Computed values

Calculations on an In atom (bonded to 6 O; 2.71 Å from the defect) at an O vacancy holding two H (charge +2; as one H on metal and a hydroxyl; the missing O was bonded to 4 In; nearest metals In at 2.1 Å, In at 2.5 Å, In at 2.6 Å, In at 3.1 Å and In at 3.7 Å) in amorphous indium gallium zinc oxide with an atomic ratio of In:Ga:Zn = 3:1:1 with r²SCAN (remark: not checked against measurements; a learned potential made the glass; without the cell's charged background, about 0.2 eV higher per unit of positive charge; with the core hole its sign may differ) yield an In 1s BE shift (initial state only) vs. mean In BE of the defect-free film of -0.01 eV and an In 1s binding energy shift without final-state effects, relative to the same atom in the absence of the defect of 0.01 eV.